Simulation summary

[r²SCAN-D4//ωB97X-D3(BJ)] gas-phase proton-transfer reaction SiBr3Cl + HCl → SiBr2Cl2 + HBr (remark: the same calculation in ωB97M-V missed its lab check on activation energies): ΔH‡ (298 K, singlet path, vs. separated reactants) = 144.5 kJ/mol